According to PBE+U, Na2NiGeO4 (Pc) has a length of lattice vector a of 5.365 Å, a b of 5.806 Å, a c of 8.898 Å and a lattice angle β of the conventional cell of 127.0 deg.